Computed values

formula & system & method & remark & result \\
\hline
Co(CH2CHCH)(CO)3 on Co/Si-terminated CoSi(100) & - & rev-vdW-DF2 & this method missed its lab check & E_form using solid Co and CH4, H2O and H2 gases as references 6.97 eV \\
a-Si3N4 with an areal density of 4.3 per nm² for NH2 and 4.3 per nm² for NH & reaction NH2* + CF3COOH → O2CCF3* + NH3, surface cell area 1.16 nm² & HSE06-D3(BJ)//r²SCAN+rVV10 & not checked against measurements; its edge-sharing tetrahedra may be unusually reactive; one patch of a glass that a learned potential made; the slab has a lower form & reaction energy to the adsorbed products, relative to the separated reactants -1.26 eV; ΔE, separated reactants → separated products -0.74 eV; byproduct desorption energy, E_des 0.51 eV \\
amorphous In-Ga oxide (In:Ga = 1:2) & O atom (bonded to 2 In and 2 Ga at 1.93 to 2.26 Å), defect-free, quenched sample 2 & HSE06 on r²SCAN geometries & such values missed their lab check; a learned potential made the glass & NQCC C_Q for ¹⁷O 2.22 MHz \\
HCO adsorbed on Si-terminated C54-TiSi2(111) & - & optB88-vdW//rev-vdW-DF2 & the same calculation in rev-vdW-DF2 missed its lab check; some starts fell apart, so it may be short-lived & ΔEf (vs. CH4(g), H2O(g), H2(g)) 1.23 eV \\
conversion of adsorbed Al(C2H5)2 and adsorbed CuCl into adsorbed Al(C2H5)2Cl and adsorbed Cu on Al-terminated θ-CuAl2(001) & - & RPBE//rev-vdW-DF2 & this method puts whole depositions too far uphill; the surface itself rearranges & ΔE_rxn (species adsorbed separately) -0.24 eV \\
gaseous ZrH2F & name: fluorodihydridozirconium & B2GP-PLYP-D3(BJ)//ωB97X-D3(BJ) & not checked against measurements & vertical ionization potential 7.86 eV; adiabatic ionization energy 7.54 eV \\
gaseous FeCl(CO)2⁺ & quintet, cation of: dicarbonylchloroiron & ωB97X-D3(BJ) & - & Fe Hirshfeld charge 0.54 e; Cl Hirshfeld charge -0.11 e; net charge on each carbonyl ligand from Hirshfeld population analysis 0.28 e; Fe Hirshfeld spin population 3.58; Cl Hirshfeld spin population 0.30; Hirshfeld spin density on each carbonyl ligand 0.06 \\
silicon-doped HfO2, orthorhombic, space group Pbcn (No. 60), 6.25% cation-site doping & epitaxially strained to the (001) plane of the polar phase at +3% biaxial strain, in its own lowest-energy orientation, single Hf30Si2O64 SQS & HSE06 on r²SCAN+rVV10 geometries & not checked against measurements & total energy minus that of the monoclinic film 57.8 meV per formula unit \\
a free-standing (-101) film of 8 cation layers cut from monoclinic (P21/c) ZrO2 & at +1.5% biaxial strain, bare & HSE06 on r²SCAN+rVV10 geometries & not checked against measurements & surface energy γ (mean of both faces, relative to the equally strained crystal) 1.29 J/m2; energy relative to the unstrained bulk monoclinic (P21/c) phase 391.5 meV per cation; excess energy of the equally strained parent bulk over the zero-strain bulk monoclinic polymorph (P21/c) 25.8 meV per cation; magnitude of the vacuum-level offset between the two faces 0.00 eV \\
a-InZnO (In:Zn = 1:1) & In atom (with a share of the trapped electrons; neighbours O at 2.09, 2.13, 2.22 and 2.39 Å; nearest metal Zn at 2.88 Å; 4.98 Å from the defect) at interstitial H (charge -1; as a hydroxyl; nearest metals Zn at 2.2 Å, Zn at 2.4 Å, In at 2.6 Å, In at 2.6 Å and In at 2.7 Å) & HSE06 on r²SCAN geometries & such values missed their lab check, which had only other elements; a learned potential made the glass; metals trap two of the electrons, and in HSE06 such forms are almost never as stable as charge +1; includes a lasting rearrangement of the glass & ¹¹⁵In NMR quadrupolar coupling parameter C_Q -270 MHz; EFG asymmetry parameter η 0.19 \\
the reaction Si2Cl6* → 2 SiCl3* on Ni/Si-terminated NiSi(111) & - & harmonic transition-state theory on RPBE//rev-vdW-DF2 & only an estimate, as no saddle converged & log10 of the reverse rate constant in s⁻¹ at 300 °C, per site at unit coverages -10.4; log10 γ at 300 °C, γ = reaction probability per gas-surface collision -18.5 \\
α-NaHg & r²SCAN meta-GGA geometry, axes labelled b, a, c from longest to shortest & r²SCAN with spin–orbit coupling + Boltzmann transport with a constant mean free path & not checked against measurements & orbital MR (B ⊥ I, Bλ = 100 T nm, three-axis average) 2.6 %; orbital MR (B ⊥ I, Bλ = 1000 T nm, three-axis average) 65 %; orbital LMR at B × MFP = 100 T nm (mean of three axes) 1.1 %; orbital LMR at B × MFP = 1000 T nm (mean of three axes) 19 % \\
Al,Ce-codoped polar orthorhombic (Pca2_1) HfO2 with Al on 12.5% and Ce on 6.25% of the cation sites and compensating vacancies on 3.12% of the O sites & zero external stress, random alloy modelled by one Hf26Al4Ce2O62 SQS & r²SCAN+rVV10 & - & tr(ε^S)/3 (static, relative) 24.6; static relative permittivity εr along the long axis a at constant strain 20.4; static dielectric tensor component ε22 at constant strain 23.4; static dielectric constant along the polar c axis at fixed strain 29.8 \\
one F atom on free-standing monolayer h-BN with a single B vacancy & where it lands & rev-vdW-DF2 on r²SCAN+rVV10 geometries & - & size of the largest atomic moment that opposes the main one (in its PAW sphere) 0.53 μB; size of the largest atomic moment (in its PAW sphere) 0.53 μB \\
amorphous multicomponent oxide with In, Ga and Zn cations in a mole ratio of 1:3:2 & H atom (of a hydroxyl; nearest O at 0.970 and 2.67 Å; its O has Ga at 1.99 Å (which has 5 O), Ga at 2.00 Å (4 O), In at 2.44 Å (6 O)) at interstitial H (charge +1; as a hydroxyl; nearest metals Ga at 2.5 Å, Ga at 2.6 Å, In at 2.9 Å, In at 3.3 Å and Zn at 3.5 Å) & HSE06 on r²SCAN geometries & such values missed their lab check, which had only other elements; a learned potential made the glass & ²H quadrupolar coupling constant (C_Q) 0.292 MHz; EFG asymmetry parameter η 0.03 \\
the gas-phase reaction CH3CH2OH → CH2OH + CH3 & - & optB88-vdW//PBE0-D3(BJ) & not checked against measurements & ΔHr(T = 298 K) 345.8 kJ mol⁻¹ \\